Compound; System; Functional; Remark; Core-level Zr 3d5/2 binding energy (from the vacuum level of the adsorbate-free surface, calibrated to one measured line) [eV]
hydroxylated monoclinic ZrO2(-111) surface (4.5 bridging OH/nm²); "surface Zr atom (bonded to 6 O, and to O of the adsorbate; 1.5 Å below the adsorbate-free surface's top heavy atom; one of 2 alike) beside reacted hexafluoroacetylacetone (enol) (split into C5HF6O2 (on Zr) and H (on O)), coverage 0.75 per nm²"; HSE06 ΔSCF on r2SCAN+rVV10 geometries; "its lab check passed, but had no case like this; its calibration, in a metal, may not carry over; other products may be lower; less sure for a transition metal in a compound"; 186.23